DFT results

According to PBEsol, Cs2PdTe2 in Immm has a total (electronic + ionic) dielectric constant of 10.8.
According to r2SCAN, Pb3Zn2S3Te2 in R3m has a theoretical minimum direct energy gap of 0.900 eV.
According to PBEsol, Ca6Bi3IBr2 in C2/m has a bulk modulus K of 26 GPa.
At the HSE06 level, CaFeCoSi2 in I-4m2 shows a theoretical band gap of 0.00 eV.
According to GW (G₀W₀@r²SCAN), ordered Mg0.25Hg0.75Se in P-43m (on the lattice of MgHg3S4) has a theoretical minimum direct energy gap of 1.047 eV.
According to r2SCAN, GeCu2O4 in Fddd (-1% biaxial strain in the (110) plane) has a magnetic moment per atom of 0.00 μ_B/atom.
At the PBEsol level, ordered Ba0.25Sr0.75Si2 in R32 shows a speed of sound (shear waves, polycrystal) of 3.018 km s⁻¹ and a θ_D from elastic constants of 350.2 K.
According to r²SCAN+rVV10, WCo in P4/mmm has an electronic DOS in a window of about ±0.2 eV centered on the Fermi energy of 0.501 states/eV per atom, an average Fermi velocity of 6.100 10⁵ m/s, a free-carrier plasma energy averaged over all directions of 6.651 eV, a bare in-plane plasma frequency ω_p,ab of 7.121 eV, a c-axis Drude plasma frequency of 5.593 eV and a ⟨ρλ⟩ (orientational average) of 7.753 10⁻¹⁶ Ω m².
According to r2SCAN, Rb2PdAs2 in Cmcm (remark: doubtful) has a total (electronic + ionic) dielectric constant of 11.1.
According to GFN1-xTB (tight binding), In2GaP3 in P3m1 (-2.25% biaxial strain in the (0001) plane) has a total energy per atom referenced to zero strain of 10.62 meV atom⁻¹ and a mean biaxial stress (tension positive) of -3.088 GPa.
At the vdW-DF2 level, ordered In0.8Ga0.2As in Imm2 shows a frequency of the lowest Γ-point optical mode (negative values denote imaginary frequencies) of 42.22 cm⁻¹.
At the PBEsol level, Sc3CoAl3Ge2 in P-62m (+1.5% biaxial strain in the (10-10) plane, other dimensions held) (remark: without LO-TO splitting) shows an ω_max(Γ) of 377 cm⁻¹.
According to PBEsol, ordered Cs0.5K0.5CdAs0.25P0.75 in Cm (at 2 GPa) has a theoretical band gap of 0.37 eV.
According to PET-OMat-S (machine-learned potential), Ni2Cu2Al in I4/mmm (-1% biaxial strain in the (001) plane) (remark: without LO-TO splitting) has an ω_max(Γ) of 332 cm⁻¹.
At the SevenNet-0 (machine-learned potential) level, Ge in P43212 (+3% biaxial strain in the (001) plane) shows a total energy per atom referenced to zero strain of 5.359 meV atom⁻¹ and a mean biaxial stress (tension positive) of 1.266 GPa.
According to PET-OMAD-S+D3(BJ) (machine-learned potential), TlPS2Se2 in C2 has a bulk modulus K of 28 GPa.
At the HSE12s level, Ca3MoO6 in R-3 (remark: without LO-TO splitting) shows an ω_max(Γ) of 827 cm⁻¹.
At the r2SCAN level, Li2RhO2F in P-3m1 shows a formation enthalpy of -2.04 eV atom⁻¹.
At the SCAN level, Mg2Ni3As in R-3m (remark: doubtful: it includes the strain energy of another functional's geometry) shows a formation enthalpy of -0.44 eV atom⁻¹.
According to HSE06, TiWCoCu in Pmmm (+2% uniaxial strain along [001]) has an electronic DOS in a window of about ±0.2 eV centered on the Fermi energy of 0.626 states/eV per atom and an average Fermi velocity of 4.782 10⁵ m/s.
At the PBEsol level, ordered Ge0.75Si0.25 in R-3m (remark: without LO-TO splitting) shows an ω_max(Γ) of 461 cm⁻¹.
At the PBEsol level, InGaAl2Sb4 in Cm shows a V/N of 30.3 Å^3/atom.
At the DD-r²SCANH level, InAsO4 in I4_1/a shows a theoretical band gap of 4.64 eV.
According to HISS, SrGeBr in R-3m has a conduction-band effective mass of 0.10 m_e.